amorphous InGaZnO_x (In/Ga/Zn molar ratio 1/1/2), H atom (neighbours Ga at 1.66 Å (which has 4 O), In at 2.17 Å (4 O); nearest O at 2.38 and 2.51 Å) at an O vacancy with one H 2.2 Å away (charge 0; as H on metal; the missing O was bonded to 2 Ga and 1 Zn; the metals nearest to the vacant site are Ga at 1.9 Å, Zn at 2.5 Å, Ga at 2.7 Å, Zn at 3.1 Å and Zn at 3.2 Å) by r²SCAN (remark: a learned potential made the glass; this form is never the stable one in HSE06) -> integrated s spin density within the atom's PAW sphere 0.004 electrons
alpha-quartz GeO2 (P3121), Cl migration by the interstitial mechanism, path: the lowest for long-range travel along one line, charge -1 by HSE (remark: a rival form or path lies close; not checked against measurements) -> lowest principal component of the activation elastic dipole tensor, transition state minus the orientation average of the ground state (positive if the crystal expands) -1.5 eV, middle eigenvalue of ΔP = P_saddle − ⟨P_ground state⟩, with ⟨ ⟩ the average over orientations (positive for lattice expansion) 0.6 eV, maximum eigenvalue of the elastic dipole difference P_saddle − ⟨Pgs⟩, with ⟨ ⟩ the average over orientations (positive = expansive) 1.9 eV
transfer of one O atom from adsorbed CH₃C(O)₂CHC(CH₃)O to the Ir(100) surface to leave adsorbed acetylacetonate, acac: acetylacetonate by harmonic transition-state theory on optB88-vdW//rev-vdW-DF2 (remark: the same calculation in rev-vdW-DF2 missed its lab check on barriers) -> log10(kf/s⁻¹) at 200 °C 12.5, log10(kf/s⁻¹) at 300 °C 12.7, log10(kf/s⁻¹) at 400 °C 12.8, log10 of the site-normalized backward rate constant in s⁻¹ at unit coverages, 300 °C 8.2
rock-salt ZnO with 4.17% Sn substitution and 4.17% compensating cation vacancies (both per cation site), 0 GPa, Zn₄₄Sn₂O₄₈ quasirandom supercell, single configuration by LDA (remark: the same calculation in r2SCAN+rVV10 missed its lab check) -> energy relative to the wurtzite phase 129.1 meV per formula unit
the reaction Mo(CH2CHCH2)Cp(CO)2* → Mo(CH2CHCH2)Cp(CO)* + CO* on Mo(321) by optB88-vdW//rev-vdW-DF2 (remark: the same calculation in rev-vdW-DF2 missed its lab check; an adsorbate's ring lies on the surface, and has nearly left its metal) -> ETS − EIS, with the adsorbed reactant as initial state 0.46 eV
Si dangling bond (backed by two N and one O) with Al in place of the Si near the interface of SiO2 on Si3N4, within non-crystalline Si₃N₄, 0.7 Å from interface no. 2 by HISS (remark: one site in one model; the glass itself may hold the carrier; includes a wider rearrangement of the stack; the same calculation in HSE06 missed its lab check) -> 0/-1 CTL referenced to the VBM of amorphous Si₃N₄ 4.33 eV
uncharged 180° domain wall in an SnS-type monolayer of Ge2SSe (Ge and S above, Ge and Se below), started on a row with a lower metal, two walls per 10 cells by GGA-PBEsol (remark: not checked against measurements; the wall may be at a saddle, and functionals differ widely) -> domain wall formation energy (< 0 when stripe domains are lower in energy) 48.22 meV/Å, wall width (steepest-slope definition, between rows) 6.1 angstrom, maximum polar displacement between domain walls normalized to the single-domain value 0.98
NbC (Fm3̄m, No. 225), germanium diffusion via vacancies, Nb-site substitutional–vacancy pair, vacancy also on the Nb site by r²SCAN -> Q_Bader(Ge), lowest-energy state 1.39 e, magnetic moment of Ge in the lowest-energy state 0 μ_B, relaxation volume in the lowest-energy state -3.1 Å3, minimum Ge-C distance in the ground state 2.07 angstrom
bare GaN(10-10), C atom (bonded to O and 2 C) of intact adsorbed hexafluoroacetylacetone (enol), coverage 1.01 per nm² by r2SCAN ΔSCF on r2SCAN+rVV10 geometries (remark: not checked against measurements; at best metastable, as a reacted form is lower) -> initial-state part of the C 1s shift (relative to C bonded to O and 2 C in gaseous Hhfac, 1.31, 1.36 and 1.52 Å from its heavy neighbours) -0.21 eV
amorphous In-Ga-Zn oxide (In:Ga:Zn = 3:2:1), O atom (bonded to 1 In, 1 Ga and 2 Zn; 2.76 Å from the defect) at an O vacancy with one H 2.9 Å away (charge -1; as H on metal; the missing O was bonded to 1 In, 1 Ga and 2 Zn; the metals nearest to the vacant site are Ga at 1.7 Å, In at 1.9 Å, Zn at 2.2 Å, Zn at 2.3 Å and In at 3.6 Å) by r²SCAN (remark: not checked against measurements; a learned potential made the glass; it may ionize in a larger cell; metals trap two of the electrons, and in HSE06 such forms are almost never as stable as charge +1; without the cell's charged background, about 0.2 eV higher per unit of positive charge; with the core hole its sign may differ) -> initial-state O 1s core-level binding energy shift relative to the O average in the defect-free film 0.43 eV, O 1s BE shift (initial state only, same atom, defective minus pristine) -0.12 eV
gaseous SnO, name: tin monoxide by binary-encounter-Bethe (BEB) theory on G0W0 levels//ωB97X-D3(BJ) (remark: not checked against measurements) -> rate coefficient for ionization by electron impact (Maxwell–Boltzmann distribution, k_BT_e = 2 eV) 2.8e-16 m³/s, rate coefficient for ionization by electron impact (Maxwell–Boltzmann distribution, k_BT_e = 3 eV) 2e-15 m³/s, rate coefficient for ionization by electron impact (Maxwell–Boltzmann distribution, k_BT_e = 5 eV) 1.1e-14 m³/s, rate coefficient for ionization by electron impact (Maxwell–Boltzmann distribution, k_BT_e = 10 eV) 5.1e-14 m³/s
Ge(100)-(2×1), with one SH and one H on each dimer, and every SH on the same side of the row, etch step (*Ge)2(*GeH)Ge(SH) + HF(g) → (*Ge)2(*GeH)GeF + H2S(g) (HF replacing SH), at the Ge that starts bonded to S at 2.27, Ge at 2.45, Ge at 2.46 and Ge at 2.51 Å, whose 2.27 Å bond breaks, 1.28 nm² cell by rev-vdW-DF2//r2SCAN+rVV10 (remark: not checked against measurements) -> reactant adsorption energy (negative if bound) -0.45 eV, energy of the separated products relative to the separated reactants 0.19 eV, reaction energy ΔEr (free reactants to adsorbed products, desorption excluded) -0.07 eV, desorption energy of the gas-phase product 0.26 eV
interstitial H near the interface of amorphous HfO2 on monolayer WSe2, 0.3 Å into the monolayer WSe2 from interface 2, bonded to 1 O at charge +1, bonded to 1 Se at charge -1 by HSE06+D3(BJ) (remark: one site in one model; a metastable level; this method missed its lab check) -> (0/-1) charge transition level above the VBM of monolayer WSe₂ 1.23 eV, E_CBM(monolayer WSe₂) − ε(0/-1) 0.51 eV, 0/-1 CTL referenced to the VBM of amorphous HfO₂ 3.52 eV, (0/-1) charge transition level below the CBM of amorphous HfO₂ 2.04 eV
amorphous InGaZnO4 with 6.9 OH per nm², band of the O-H stretch of OH bonded to two Ga (one mode per cell) at the reacting site after the step O-GaMe2* + H2O → O-GaMe(OH)* + CH4 (earlier: GaMe3 binds at O-H and loses Me as CH4), 1.2 nm² cell by rev-vdW-DF2 (remark: one small patch, and a learned potential made the glass; the product may have lower forms) -> d_avg of the bonds involved in the stretching mode 0.972 angstrom
the reaction Ni(CH2CHCH2)(Cp)* → Ni(cyclo[CCHCHCHCH])(CH2CHCH2)* + H* on Al/Ni-terminated NiAl(110) precovered with 5.3 CH3 per nm², 0.94 nm² cell by RPBE//rev-vdW-DF2 (remark: the reactant is unbound in this method, so this means little) -> ETS − EIS, with the adsorbed reactant as initial state 1.50 eV
interstitial Ga near the amorphous-SiO₂-on-amorphous-InGaZnO₄ interface (model 2), 0.9 Å into the amorphous InGaZnO4 from interface 2, bonded to 5 O at charge +3, bonded to 3 O + 1 Si at charge +1, Fermi level at the VBM of amorphous InGaZnO4, against α-Ga by r²SCAN (remark: one site in one model; not converged with the cell's size; its depth differs with its charge; not checked against measurements) -> formation energy of the defect with charge q = +2 -1.59 eV